DFT results

| Crystal | Symmetry | System | Method | Remark | Result |
|---|---|---|---|---|---|
| V$_2$O$_5$H$_2$ | C2/m, No. 12 | - | r2SCAN+U+rVV10 | the magnetic order is undecided | magnetic moment 0.22 μ_B/atom |
| NaAlC$_2$O$_6$ | R$\bar{3}$, No. 148 | - | r2SCAN+rVV10 | - | theoretical VBM–CBM gap 5.51 eV |
| Co$_2$Na$_5$F$_{12}$ | P1, No. 1 | gap: own, wavelength: 589, thickness: 500 | r2SCAN+U with independent particles and r2SCAN+U's gap | - | electronic contribution to the relative permittivity at the independent-particle level 2.54 |
| FeK$_2$O$_3$F | P$\bar{3}$m1, No. 164 | - | r2SCAN meta-GGA | - | formation energy -1.79 eV atom⁻¹ |